Calculated properties

Compound & Symmetry & Method & Result \\
\hline
GaHPRb & P3m1 & DFT-r2SCAN & mean Rb on-site force constant 36 N/m; mean Ga on-site force constant 168 N/m; mean P on-site force constant 146 N/m; mean H on-site force constant 75 N/m \\
BaO (barium oxide) & P6$_{3}$/mmc & r2SCAN+rVV10 & mean Ba on-site force constant 103 N/m; mean O on-site force constant 68 N/m \\
Ba$_{3}$S$_{5}$V & Pnma & r2SCAN+rVV10 & mean Ba on-site force constant 66 N/m; mean V on-site force constant 338 N/m; mean S on-site force constant 105 N/m \\
B$_{6}$BrCs$_{3}$H$_{12}$Se$_{4}$ & P6$_{3}$mc & DFT-r2SCAN & mean Cs on-site force constant 21 N/m; mean B on-site force constant 392 N/m; mean H on-site force constant 147 N/m; mean Se on-site force constant 240 N/m; mean Br on-site force constant 23 N/m \\
BCuS$_{2}$ & P2$_{1}$ & DFT-r2SCAN & mean Cu on-site force constant 79 N/m; mean B on-site force constant 264 N/m; mean S on-site force constant 224 N/m \\
AlHO$_{4}$Si phase Egg & - & DFT-r2SCAN & mean Al on-site force constant 350 N/m; mean H on-site force constant 218 N/m; mean Si on-site force constant 532 N/m; mean O on-site force constant 372 N/m \\
GaRuU & P$\bar{6}$2m & DFT-r2SCAN & mean U on-site force constant 113 N/m; mean Ru on-site force constant 93 N/m; mean Ga on-site force constant 121 N/m \\
Cu1 Mg1 O8 Se2 & P2$_{1}$/c & DFT-r2SCAN & mean Cu on-site force constant 201 N/m; mean Mg on-site force constant 152 N/m; mean Se on-site force constant 937 N/m; mean O on-site force constant 278 N/m \\
AsFMnSr & P4/nmm & DFT-r2SCAN & mean Sr on-site force constant 94 N/m; mean Mn on-site force constant 110 N/m; mean As on-site force constant 119 N/m; mean F on-site force constant 74 N/m \\
Pb3(IO3)2Cl4 & C2/c & DFT-r2SCAN & mean Pb on-site force constant 59 N/m; mean I on-site force constant 590 N/m; mean Cl on-site force constant 41 N/m; mean O on-site force constant 201 N/m \\
Ba2CrO4 & P21/c & r2SCAN+U & mean Ba on-site force constant 94 N/m; mean Cr on-site force constant 529 N/m; mean O on-site force constant 168 N/m \\
SnSe$_{2}$ (tin diselenide) & R$\bar{3}$m & r2SCAN+rVV10 & mean Sn on-site force constant 147 N/m; mean Se on-site force constant 104 N/m \\
K$_{3}$O$_{13}$Si$_{2}$Ta$_{3}$ & P$\bar{6}$2m & DFT-r2SCAN & mean K on-site force constant 42 N/m; mean Ta on-site force constant 498 N/m; mean Si on-site force constant 760 N/m; mean O on-site force constant 275 N/m \\
Ca$_{3}$MnNiO$_{6}$ & R$\bar{3}$c & r2SCAN+U & mean Ca on-site force constant 133 N/m; mean Ni on-site force constant 140 N/m; mean Mn on-site force constant 503 N/m; mean O on-site force constant 178 N/m \\
DyCo2Ge2 & I4/mmm & DFT-r2SCAN & mean Dy on-site force constant 95 N/m; mean Co on-site force constant 171 N/m; mean Ge on-site force constant 192 N/m \\
CrLaSe$_{3}$ & Pnma & DFT-r2SCAN & mean La on-site force constant 94 N/m; mean Cr on-site force constant 152 N/m; mean Se on-site force constant 106 N/m \\
Cr$_{4}$S$_{8}$Sn & F$\bar{4}$3m & DFT-r2SCAN & mean Cr on-site force constant 189 N/m; mean Sn on-site force constant 208 N/m; mean S on-site force constant 146 N/m \\
K$_{2}$PtSe$_{2}$ & Immm & r2SCAN+rVV10 & mean K on-site force constant 33 N/m; mean Pt on-site force constant 200 N/m; mean Se on-site force constant 123 N/m \\
F$_{6}$FeLiRb$_{2}$ & Fm$\bar{3}$m & r2SCAN+U & mean Rb on-site force constant 61 N/m; mean Li on-site force constant 26 N/m; mean Fe on-site force constant 327 N/m; mean F on-site force constant 92 N/m \\
AgS$_{2}$Sc & C2/m & DFT-r2SCAN & mean Ag on-site force constant 50 N/m; mean Sc on-site force constant 130 N/m; mean S on-site force constant 120 N/m \\
Ba2ScO3F & I4mm & DFT-r2SCAN & mean Ba on-site force constant 108 N/m; mean Sc on-site force constant 282 N/m; mean O on-site force constant 135 N/m; mean F on-site force constant 48 N/m \\
Cu$_{2}$FeSnS$_{4}$ (CFTS) & P$\bar{4}$2m & DFT-r2SCAN & mean Cu on-site force constant 64 N/m; mean Fe on-site force constant 128 N/m; mean Sn on-site force constant 194 N/m; mean S on-site force constant 142 N/m \\
GeNbRh & F$\bar{4}$3m & DFT-r2SCAN & mean Nb on-site force constant 237 N/m; mean Rh on-site force constant 240 N/m; mean Ge on-site force constant 157 N/m \\
BiGdPd & F$\bar{4}$3m & r2SCAN+rVV10 & mean Gd on-site force constant 119 N/m; mean Pd on-site force constant 86 N/m; mean Bi on-site force constant 120 N/m \\